Calculated properties

## tetragonal nickel germanide [P4/nmm], (001) slab, t_film = 9.6 Å
DFT (PBEsol) results
remark: doubtful
density of states N(E) averaged over approximately E_F ± 0.2 eV: 0.615 states/eV per atom